Simulation summary

C [Fd-3m], Pt on C's site, charge -1, 3 unpaired electrons, no free-carrier scattering, 1e20 defects/cm³ / PBEsol (partly with r2SCAN force constants) + T-matrix and Boltzmann transport (remark: the same calculation in r2SCAN missed its lab check on dopants that give free carriers; leaves out scattering by the defect's spin or reorientation; from a small supercell, whose images affect the defect strongly) / mean phonon-defect scattering rate from the mass change alone (4 THz): 38 ns⁻¹ / mean phonon-defect scattering rate from the mass change alone (6 THz): 1500 ns⁻¹ / mean phonon-defect scattering rate from the mass change alone (8 THz): 190 ns⁻¹ / mean phonon-defect scattering rate from the mass change alone (12 THz): 69 ns⁻¹ / mean phonon-defect scattering rate from the mass change alone (16 THz): 54 ns⁻¹ / mean phonon-defect scattering rate from the mass change alone (24 THz): 80 ns⁻¹
(10-10)-oriented β-Si3N4 with HCl adsorbed on its bare surface to an areal density of 6.8 nm⁻², surface area of 1.32 nm² per cell / r2SCAN+rVV10 (remark: a rebuilt layer, which a real surface needn't reach) / mean Bader charge before the modification (surface Si bonded to 1 Cl of the added atoms): 3.12 e / mean Bader charge after the modification (surface Si bonded to 1 Cl of the added atoms): 3.18 e / mean length of the intact back bonds to N before the modification (surface Si bonded to 1 Cl of the added atoms): 1.661 Å / mean length of the intact back bonds to N after the modification (surface Si bonded to 1 Cl of the added atoms): 1.715 Å